Computed values

Within transition-state theory on ωB97M-V//r²SCAN+rVV10, the reaction O-H* + InMe3 → O-InMe2* + CH4 (first ligand exchange) on α-quartz SiO₂(0001) hydroxylated with 9.7 geminal silanols per square nanometre (lateral cell area of 1.44 nm²) (remark: r2SCAN+rVV10 missed its lab check on barriers) is found to have a log10 of the surface reaction rate constant in s⁻¹, starting from the adsorbed state, at 300 °C of 7.1 and a log10 of the surface reaction rate constant in s⁻¹, starting from the adsorbed state, at 400 °C of 7.8.